Simulation summary

At the HSE06 level, SiO(SeO3) in Pna21 shows a calculated direct gap Eg^dir of 5.85 eV. At the r²SCAN level, YGaPb8 in Cmmm shows an average volume per atom of 29.2 A^3/atom.